aluminum oxychloride in Pmmn | rev-vdW-DF2 | theoretical widest gap in the density of states around E<sub>F</sub> 5.662 eV | theoretical energy gap between occupied and unoccupied states 5.662 eV
SnGeO4 in Pmn21 | HSE06@PBE | theoretical widest gap in the density of states around E<sub>F</sub> 2.788 eV | theoretical energy gap between occupied and unoccupied states 2.788 eV
trigonal selenium | r2SCAN+rVV10 | theoretical widest gap in the density of states around E<sub>F</sub> 0.644 eV | theoretical energy gap between occupied and unoccupied states 0.644 eV [measured: band gap 1.8 eV (298 K)]
SnSi7 in P-43m, neutral Si-on-Sn antisite, 32-atom cell | r²SCAN | theoretical widest gap in the density of states around E<sub>F</sub> 0.555 eV | theoretical energy gap between occupied and unoccupied states 0.555 eV
In<sub>2</sub>AlAs<sub>2</sub>Sb in Imm2, Pb dopant on an In site (Pb<sub>In</sub>) (next to 4 As), on 1 of 10 sublattice sites | r²SCAN | theoretical widest gap in the density of states around E<sub>F</sub> 0.243 eV | theoretical energy gap between occupied and unoccupied states 0.000 eV
Y<sub>2</sub>TaNbO<sub>8</sub> in C2, neutral Y vacancy (V<sub>Y</sub>) (site 2 of 2), 24-site supercell | r²SCAN (remark: doubtful: the cell, or its vacuum, may be too small for this result) | theoretical widest gap in the density of states around E<sub>F</sub> 2.708 eV | theoretical energy gap between occupied and unoccupied states 0.227 eV
Hf<sub>3</sub>SSe<sub>5</sub> in P3m1 | HSE06 | theoretical widest gap in the density of states around E<sub>F</sub> 1.129 eV | theoretical energy gap between occupied and unoccupied states 1.129 eV
Ga3Al3P2As4 in Cm | PBEsol | theoretical widest gap in the density of states around E<sub>F</sub> 0.959 eV | theoretical energy gap between occupied and unoccupied states 0.959 eV